With DFT-r2SCAN, we obtain for a (10-10) surface slab of Sc6MnAs2 (~12 Å thick, indexed on the ordered crystal's axes) a vacuum work function of 3.00 eV.
Calculations on tetragonal Sc4AsSe3 (#139) with DFT-PBEsol yield a density of states within about 0.4 eV of the Fermi energy of 0.498 states/eV per atom.